* Mg2Cd3ZnO6 [P2/m], -1.5% uniaxial strain along [010], other dimensions held: PBE0@PBE calculated Eg 2.3 eV
* TiZrPtS6 [P3m1], at 3 GPa: HSE06+D3(BJ) calculated Eg 0.5 eV
* Hg6S5Se [C222]: LDA calculated Eg 0.0 eV
* ZrGa6 [Fm-3m]: HSE06 calculated Eg 0.0 eV
* Na3Mn2BiO6 [C2/m], at 5 GPa: PBE0-1/3 calculated Eg 3.7 eV
* Fe7Ge [Fm-3m], on the lattice of Ni7Ge: HSE06 calculated Eg 0.0 eV
* InAl2C [R-3m]: MS2 calculated Eg 0.0 eV
* Ba4YSbO8 [Cmmm]: PBEsol calculated Eg 3.1 eV
* Li2MnSiSe4 [I-42m], +2.25% biaxial strain in the (001) plane: MS2 calculated Eg 1.9 eV
* BaScCuSe3 [Cmcm], +3% uniaxial strain along [100]: Hartree-Fock calculated Eg 7.7 eV
* Hf4BP3 [Pm-3m], at 6 GPa: HSE06 calculated Eg 0.0 eV
* ZrSeTe [C2/m]: SOGGA calculated Eg 0.0 eV
* Sc4AlSeS2 [P2/m]: PBEsol calculated Eg 0.0 eV
* TaNb2WTe8 [P-6m2]: MS2 calculated Eg 0.0 eV
* Hf2Sn3Se10 [C2/m]: LDA calculated Eg 0.0 eV
* Na2AuGaF6 [C2/m]: LDA calculated Eg 2.4 eV